Computed values

bare amorphous HfO2, Cl atom (in Cl3Hf; bonded to Hf; Cl-Hf 2.35 Å) of reacted HfCl4 (split into Cl3Hf (on Hf and O) and Cl (on Hf)), coverage 0.84 per nm² by r2SCAN ΔSCF on r2SCAN+rVV10 geometries (remark: not checked against measurements; one small patch, and a learned potential made the glass; other products may be lower) → Cl 2p3/2 binding energy shift relative to Cl bonded to Hf in gas-phase HfCl₄ -2.38 eV, Cl 2p3/2 CLS in the initial-state approximation, relative to Cl bonded to Hf in isolated HfCl₄ molecules -1.37 eV, final-state relaxation contribution to the Cl 2p3/2 chemical shift from chlorine bonded to hafnium in the free HfCl₄ molecule -1.01 eV
α-cristobalite SiO₂(101) with 4.9 single silanols per nm², after adding 4.9 HCl per nm², one impact of a neutral 50 eV Ar atom, incident along the normal, aimed at a point 0.1 Å from the highest Si atom, on a line that passes 1.42 Å from Cl 2.3 Å above the top and 0.07 Å from H 0.8 Å above the top, slab at 0 K, at the moment of the greatest force on the projectile by r2SCAN+rVV10 on r2SCAN geometries (remark: not checked against measurements; one trajectory, not a mean) → potential energy relative to the slab at rest and the projectile at infinity 12.55 eV